Computed values

Si(100)-(2×1), with one H on each dimer atom, etch step (*Si)2(*SiH)Si• + CH3F(g) → (*Si)2(*SiH)SiF + CH3(g) (the dangling bond taking F from CH3F), 1.18 nm² cell / r2SCAN+rVV10 (remark: not checked against measurements) / adsorption energy before reaction (negative if bound): -0.24 eV / reaction energy (from the separated reactants to the separated products): -1.04 eV / reaction energy (from the separated reactants to the adsorbed products, before desorption): -1.16 eV / desorption energy of the gaseous product: 0.12 eV
H-terminated Ge(110) (one H per surface Ge atom), etch step (*Ge)(*GeH)2Ge• + CF4(g) → (*Ge)(*GeH)2GeF + CF3(g) (the dangling bond taking F from CF4), 1.36 nm² supercell / RPBE//r2SCAN+rVV10 (remark: not checked against measurements) / adsorption energy before reaction (negative if bound): 0.04 eV / reaction energy (from the separated reactants to the separated products): 0.63 eV / reaction energy (from the separated reactants to the adsorbed products, before desorption): 0.76 eV / desorption energy of the gaseous product: -0.13 eV
α-cristobalite SiO2(101) with 4.9 Si-CH3 per nm², etch step (*O)3Si(CH3) + HF(g) → (*O)2SiF(CH3) + *OH (HF breaking the Si-O back bond), 1.63 nm² supercell / rev-vdW-DF2//r2SCAN+rVV10 (remark: not checked against measurements) / adsorption energy before reaction (negative if bound): -0.41 eV / reaction energy (from the separated reactants to the product): 0.62 eV / reaction energy (from the separated reactants to the product, at the best site found): -0.35 eV